Simulation summary

* La2Pt4Al3Si (lanthanum platinum aluminum silicide) in C222: DFT (PBEsol) DOS near EF (about ±0.4 eV) 0.580 states/eV per atom
* B2 NiMn in Pm-3m, Pd substituting for Ni, 1 in 16: DFT (PBEsol) DOS near EF (about ±0.4 eV) 0.788 states/eV per atom, spin polarisation of the electronic states near the Fermi level -41.38 %, total magnetic moment per cell 68.91 Bohr magnetons, maximum spin magnetic moment on a single atom 3.451 Bohr magnetons
* La-Au-Zn-Al compound LaAu2ZnAl in F222: r2SCAN+SOC DOS near EF (about ±0.4 eV) 0.579 states/eV per atom
* Hf5TiN6 (hafnium titanium nitride) in R32, sodium dopant on a hafnium site (site 1 of 2), substituted fraction x = 1/20: DFT (r2SCAN) DOS near EF (about ±0.4 eV) 0.256 states/eV per atom